- Heusler FeNi2Si in Fm-3m: LAK (remark: doubtful: it includes the strain energy of another functional's geometry) energy of formation -0.20 eV per atom
- PbS in P6_3mc: vdW-DF2 energy of formation -0.84 eV per atom [observed: PbS (Fm-3m): formation enthalpy -100.4 kJ/mol (298 K)]